First-principles data

- BC* dissociation into B* and C* on Ir(211): RPBE//rev-vdW-DF2 activation barrier relative to the adsorbed reactant 0.71 eV
- β-Si3N4(0001) with 6.0 × 10¹⁴ NH2/cm² and 6.0 × 10¹⁴ NH/cm², etch step (*N)2(*NH)SiH + H2O(g) → (*N)2(*NH)Si(OH) + H2(g) (H2O replacing H), periodic slab with a lateral area of 1.50 nm²: rev-vdW-DF2//r²SCAN+rVV10 (remark: not checked against measurements) ΔE_ads prior to reaction (< 0 when bound) -0.55 eV, ΔE_rxn with reactants and products at infinite separation -1.27 eV, adsorbed product complex energy with respect to the isolated reactants -1.34 eV, energy required to desorb the volatile reaction product 0.07 eV
- aqueous-phase Si–N bond breaking by H3PO4 in silicon nitride modeled by the Si(OH)3-NH2 cluster, 1 further explicit water, etchant at 1 mol/L, associative path: LC-ωPBE-D3(BJ)/SMD//B3LYP-D4 (remark: this method missed its lab check; ωB97M-V's Si-N barriers are far below those from measured etch rates) Gibbs free energy barrier at 25 °C (largest rise from the reactants or any preceding minimum) 29.8 kJ mol⁻¹, log₁₀(k_TST/s⁻¹) per bond (25 °C, [etchant] = 1 M) 7.6
- GeBr4 adsorbed on the hydroxylated (0001) surface of α-Al2O3, with 15.3 bridging OH groups per nm², undissociated, 0.73 molecules/nm²: RPBE-D3//r²SCAN+rVV10 (remark: not checked against measurements) adsorption energy, defined as E(adsorbate/surface) − E(surface) − E(free adsorbate) -0.60 eV